LiSr3As2H (Pnma) | r²SCAN | Li–H nearest-neighbor distance 2.09 angstrom | Sr–H nearest-neighbor distance 2.49 angstrom | Li–As nearest-neighbor distance 2.63 angstrom
NiTiZr (Pnma) | r²SCAN | Ti–Ni nearest-neighbor distance 2.44 angstrom | Zr–Ni nearest-neighbor distance 2.57 angstrom
Br6KSn2Tl (R3) | r2SCAN+rVV10 | Sn–Br nearest-neighbor distance 2.77 angstrom | K–Br nearest-neighbor distance 3.26 angstrom | Tl–Br nearest-neighbor distance 3.33 angstrom
S2SiTeY4 (P2/m) | r²SCAN | Y–S nearest-neighbor distance 2.76 angstrom | Y–Si nearest-neighbor distance 2.84 angstrom | Y–Te nearest-neighbor distance 3.01 angstrom
CuGaPt6 (P4/mmm) | r²SCAN | Pt–Cu nearest-neighbor distance 2.74 angstrom | d_NN(Pt–Pt) 2.74 angstrom | Pt–Ga nearest-neighbor distance 2.75 angstrom
Ti2CrIr (P4/mmm) | r²SCAN | Ti–Cr nearest-neighbor distance 2.66 angstrom | Ti–Ir nearest-neighbor distance 2.66 angstrom
Mn3Ni2Y (Cmmm) | r²SCAN | Mn–Ni nearest-neighbor distance 2.52 angstrom | Y–Ni nearest-neighbor distance 2.97 angstrom
Cs3DyS6Y2 (C2/m) | r2SCAN+rVV10 | Dy–S nearest-neighbor distance 2.76 angstrom | Y–S nearest-neighbor distance 2.77 angstrom | Cs–S nearest-neighbor distance 3.46 angstrom
Au3Bi2Sn2 (C2/m) | r2SCAN+rVV10 | Au–Sn nearest-neighbor distance 2.79 angstrom | Au–Bi nearest-neighbor distance 2.84 angstrom
ZnPdCl5 (C2/c) | r²SCAN | Pd–Cl nearest-neighbor distance 2.32 angstrom | Zn–Cl nearest-neighbor distance 2.37 angstrom
Cs3F6Tm (P-1) | r²SCAN | Tm–F nearest-neighbor distance 2.13 angstrom | Cs–F nearest-neighbor distance 2.89 angstrom
Ba5SnBi2 (Pnma) | r2SCAN+rVV10 | Ba–Sn nearest-neighbor distance 3.34 angstrom | Ba–Bi nearest-neighbor distance 3.65 angstrom
Co2B (Pnma) | r²SCAN | Co–B nearest-neighbor distance 2.03 angstrom
O7Pb2Pu2 (Cm) | r2SCAN+U | Pu–O nearest-neighbor distance 2.08 angstrom | Pb–O nearest-neighbor distance 2.24 angstrom
CuYZn (Pnma) | r²SCAN | Cu–Zn nearest-neighbor distance 2.51 angstrom | Y–Cu nearest-neighbor distance 2.91 angstrom
InSe6Sr5 (C2/m) | r2SCAN+rVV10 | In–Se nearest-neighbor distance 3.04 angstrom | Sr–Se nearest-neighbor distance 3.09 angstrom
Ca2K3O6Ta (C2/m) | r²SCAN | Ta–O nearest-neighbor distance 2.03 angstrom | Ca–O nearest-neighbor distance 2.37 angstrom | K–O nearest-neighbor distance 2.65 angstrom
AgBa12Pd6 (Im-3) | r²SCAN | d_NN(Pd–Pd) 2.75 angstrom | Ba–Pd nearest-neighbor distance 3.13 angstrom | Ba–Ag nearest-neighbor distance 4.18 angstrom
Chevrel phase Mo6Se8Yb | r²SCAN | Mo–Se nearest-neighbor distance 2.52 angstrom | Yb–Se nearest-neighbor distance 2.82 angstrom
MnSnTi (P63/mmc) | r²SCAN | Mn–Sn nearest-neighbor distance 2.66 angstrom | d_NN(Ti–Ti) 2.88 angstrom
La2AsN (P4/nmm) | r²SCAN | La–N nearest-neighbor distance 2.26 angstrom | La–As nearest-neighbor distance 3.26 angstrom
Cl6IrTl (C2) | r2SCAN+rVV10 | Ir–Cl nearest-neighbor distance 2.33 angstrom | Tl–Cl nearest-neighbor distance 2.63 angstrom
C28H16Cu2FeN12 (P-1) | r2SCAN+rVV10 | C–H nearest-neighbor distance 1.08 angstrom | C–N nearest-neighbor distance 1.16 angstrom | d_NN(C–C) 1.38 angstrom | Cu–C nearest-neighbor distance 1.88 angstrom | Fe–N nearest-neighbor distance 1.89 angstrom
Li2C2O4 (dilithium oxalate) (P21/c) | r²SCAN | C–O nearest-neighbor distance 1.25 angstrom | Li–O nearest-neighbor distance 1.94 angstrom
SrMnRhAs2 (I-4m2) | r²SCAN | Mn–As nearest-neighbor distance 2.49 angstrom | Rh–As nearest-neighbor distance 2.49 angstrom | Sr–As nearest-neighbor distance 3.30 angstrom
O7P2Yb2 (C2/m) | r²SCAN | P–O nearest-neighbor distance 1.52 angstrom | Yb–O nearest-neighbor distance 2.34 angstrom
Cl6Fr2NaNp (Fm-3m) | r2SCAN+rVV10 | Na–Cl nearest-neighbor distance 2.71 angstrom | Np–Cl nearest-neighbor distance 2.72 angstrom | Fr–Cl nearest-neighbor distance 3.84 angstrom
Cs2Cu3FeF12 (C2/m) | r2SCAN+U | Cu–F nearest-neighbor distance 1.90 angstrom | Fe–F nearest-neighbor distance 1.90 angstrom | Cs–F nearest-neighbor distance 3.01 angstrom
In8Mg2Ni (P4/mmm) | r²SCAN | Ni–In nearest-neighbor distance 2.70 angstrom | d_NN(In–In) 3.01 angstrom | Mg–In nearest-neighbor distance 3.18 angstrom
Ba7Ca3 (Amm2) | r²SCAN | d_NN(Ba–Ba) 4.12 angstrom | Ba–Ca nearest-neighbor distance 4.12 angstrom | d_NN(Ca–Ca) 4.13 angstrom
Cu4F6O (P42/nmc) | r2SCAN+U | Cu–F nearest-neighbor distance 1.87 angstrom | Cu–O nearest-neighbor distance 1.91 angstrom
BiCl6LiSr (P-31c) | r2SCAN+rVV10 | Li–Cl nearest-neighbor distance 2.66 angstrom | Bi–Cl nearest-neighbor distance 2.72 angstrom | Sr–Cl nearest-neighbor distance 2.88 angstrom